DFT results

strontium calcium hafnium oxide (SrCaHf2O6) in P4_2/nmc / r2SCAN+rVV10 / D_calc 7.35 g/cm3 / decomposition energy (negative if stable) 8 meV per atom / E_coh 7.17 eV atom⁻¹
lutetium telluride (Lu2Te3) in R-3m / the study of doping limits (r2SCAN+rVV10, against HSE06's band edges) / lowest Fermi level attainable by p-type doping, referenced to the VBM 0.21 eV / CBM energy minus n-type Fermi-level pinning energy -0.27 eV